| compound | case | theory | remark | C_Q (e²qQ/h) of ⁶⁷Zn [MHz] | η (EFG) |
|---|---|---|---|---|---|
| a-Ga-Zn-O (cation ratio Ga:Zn = 1:5) | Zn atom (bonded to 4 O; 3.70 Å from the defect) at interstitial H (charge -1; as a hydroxyl; nearest metals Zn at 2.4 Å, Zn at 2.5 Å, Zn at 2.5 Å, Zn at 2.6 Å and Ga at 2.8 Å) | r2SCAN | such values missed their lab check; a learned potential made the glass; metals trap two of the electrons, and in HSE06 such forms are almost never as stable as charge +1; includes a lasting rearrangement of the glass | 15.6 | 0.52 |
| a-Ga-Zn-O (cation ratio Ga:Zn = 1:2) | Zn atom (neighbours O at 1.89, 1.92, 2.04 and 2.06 Å; nearest metal Zn at 2.51 Å; 1.93 Å from the defect) at an O vacancy (charge +2; the missing O was bonded to 1 Ga and 2 Zn; nearest metals Zn at 1.9 Å, Ga at 2.2 Å, Zn at 2.6 Å, Ga at 3.2 Å and Ga at 3.9 Å) | HSE06 on r²SCAN geometries | such values missed their lab check; a learned potential made the glass; includes a lasting rearrangement of the glass | -27.0 | 0.50 |
| amorphous In-Ga-Zn oxide (In:Ga:Zn = 2:1:3) | Zn atom (bonded to 4 O; 2.63 Å from the defect) at interstitial H (charge -1; as a hydroxyl; nearest metals Zn at 2.5 Å, Zn at 2.6 Å, Zn at 2.6 Å, Ga at 2.7 Å and In at 2.7 Å) | r2SCAN | such values missed their lab check; a learned potential made the glass; it may ionize in a larger cell; metals trap two of the electrons, and in HSE06 such forms are almost never as stable as charge +1 | 12.6 | 0.73 |